Q: What does PBEsol give for neutral As on the Ni site in nickeline (nickel arsenide) (32-atom supercell, Ni-rich conditions)?
A: The formation energy is 2.83 eV.

Q: What does HISS give for a (001)-oriented surface of RuRh<sub>2</sub> [I4/mmm] (11.3 Å thick film) (remark: doubtful: it includes the strain energy of another functional's geometry)?
A: The surface energy is 2.60 J/m².

Task: estimate the PET-OMat-S (machine-learned potential) result for LaPrMo<sub>4</sub>Si<sub>4</sub>C<sub>2</sub> [I4/mmm].
Answer: transverse speed of sound in a polycrystal 3.713 km/s and elastic Debye temperature 484.1 K

Task: estimate the r2SCAN-L result for TaPd<sub>2</sub> [Immm] (remark: doubtful: it includes the strain energy of another functional's geometry).
Answer: formation energy -0.40 eV per atom

Q: What does PET-OMat-S (machine-learned potential) give for Fe4PtNi3 [R3m]?
A: The elastic constant C44 is 46.70 GPa, the Poisson's ratio (Hill average) is 0.346, the longitudinal speed of sound in a polycrystal is 5.205 km/s, the transverse speed of sound in a polycrystal is 2.523 km/s and the elastic Debye temperature is 370.8 K.

Q: What does PBEsol give for a (110)-oriented surface of TiTaMo<sub>2</sub> [P4mm] (8.9 Å thick film)?
A: The calculated band gap is 0.00 eV.

Q: What does r2SCAN+rVV10 give for a neutral Ge vacancy in Sr3Al2SnGe [Imm2] (35-atom cell)?
A: The density of states within about 0.4 eV of the Fermi level is 0.361 states/eV per atom.

Q: What does HSE06 give for a neutral Ru vacancy in NaSr<sub>2</sub>RuO<sub>6</sub> [P2<sub>1</sub>/c] (40 atoms per supercell) (remark: doubtful)?
A: The calculated widest gap near the Fermi level is 0.389 eV, the calculated gap between filled and empty levels is 0.252 eV, the net spin moment of the cell is 4 μB and the largest spin moment on one atom is 0.827 μB.

Task: estimate the MACE-MPA-0+D3(BJ) (machine-learned potential) result for an As atom occupying a P lattice site in P<sub>2</sub>S<sub>3</sub> (diphosphorus trisulfide) [Pmn2<sub>1</sub>] (1 out of 16) (remark: doubtful: it relaxed to a cell whose proportions differ from the given one's by over 8%).
Answer: substitution energy -0.01 eV

Task: estimate the PBEsol result for a (100)-oriented surface of CdHg<sub>2</sub>Zn<sub>2</sub>Te<sub>5</sub> [C2] (5.0 Å thick film).
Answer: calculated smallest direct gap 2.033 eV

Task: estimate the HISS result for a Ge atom occupying a C lattice site (next to 3 Nb and 1 Si) in ZrNb<sub>2</sub>Si<sub>2</sub>C<sub>5</sub> [P3m1] (1 out of 20).
Answer: density of states within about 0.4 eV of the Fermi level 0.177 states/eV per atom

Task: estimate the r2SCAN result for neutral As on the Bi site in Ti<sub>6</sub>Bi<sub>2</sub>As [P31m] (supercell size: 27 atoms, reference: pure elements).
Answer: formation energy -1.68 eV

Q: What does WC give for Hg substituting for Al in TiAl2 [I4/mmm] (1 in 18) (remark: doubtful: it includes the strain energy of another functional's geometry)?
A: The substitution energy is -0.14 eV.

Task: estimate the r2SCAN result for a (100)-oriented film of WRh<sub>2</sub>Cu (~8 Å slab cut parallel to {110} of the tetragonal parent structure, with Ag occupying the outermost Cu sites).
Answer: calculated band gap 0.00 eV

Task: estimate the PBEsol result for a Pb atom occupying a Li lattice site in Cs<sub>2</sub>LiTlCl<sub>6</sub> [Fm-3m] (1 out of 4) (remark: doubtful).
Answer: substitution energy 1.78 eV

Task: estimate the PBEsol+DMFT result for NiGa<sub>2</sub>O<sub>4</sub> (nickel gallate) [I4<sub>1</sub>/amd].
Answer: largest lasting moment of a d shell in the paramagnet 1.939 μB and largest instantaneous moment of a d shell 1.958 μB